{"compound": "CdHgBeTe3 (cadmium mercury beryllium telluride)", "space_group": "P3m1", "system": "-0.75% uniaxial strain parallel to [1-100]", "method": "RPBE", "harmonic average of the effective mass of holes over crystal directions [mₑ]": 0.164}